DFT results

zirconium phosphite (Zr(HPO3)2) in P-3m1
functional: r2SCAN+U, scaled to measurement
Mn⁴⁺ R-line energy (r²SCAN+U): 1.77 eV